Calculated properties

Compound  Symmetry  Case  Theory  Mean atomic volume [Å^3/atom]
Cd5S3Se2  I-4m2  -1% uniaxial strain along [001]  DFT (PBEsol)  26.0